DFT results

1. CrMoO3 (space group P-3): r2SCAN linear response magnon band width W_mag (linear-response method) 469 meV, paramagnetic Curie temperature θp from linear-response theory -846 K, magnon velocity from linear response 33.2 km s⁻¹, mean-field Néel temperature T_N from linear-response theory 1903 K
2. monoclinic OsSbO4 (space group P21/m): r2SCAN linear response magnon band width W_mag (linear-response method) 411 meV, paramagnetic Curie temperature θp from linear-response theory -563 K, magnon velocity from linear response 122.0 km s⁻¹, mean-field Néel temperature T_N from linear-response theory 1184 K
3. orthorhombic Ac2Cu2O5 (space group Pbam): r2SCAN linear response magnon band width W_mag (linear-response method) 377 meV, paramagnetic Curie temperature θp from linear-response theory -251 K, magnon velocity from linear response 176.3 km s⁻¹, mean-field Néel temperature T_N from linear-response theory 429 K
4. monoclinic cobalt(III) oxide (space group C2/m): r2SCAN linear response magnon band width W_mag (linear-response method) 104 meV, paramagnetic Curie temperature θp from linear-response theory -625 K, magnon velocity from linear response 39.3 km s⁻¹, mean-field Néel temperature T_N from linear-response theory 668 K